Simulation summary

KRuO4 in I41/a, (101) surface by DFT (r2SCAN) => specific surface energy 0.23 J m-2
Hf4InN2 in Cmcm by DFT (r2SCAN) => formation energy -1.13 eV/atom